Calculated properties

We ran DFT (r2SCAN) on SnGeSi6 (Pm) and found that its d_min(Ge–first shell) is 2.415 Å and its longest Ge bond length in the first coordination shell is 2.613 Å.
We ran DFT (r2SCAN) on Sn3SiGe4 (Cm) and found that its d_min(Ge–first shell) is 2.472 Å and its longest Ge bond length in the first coordination shell is 2.658 Å.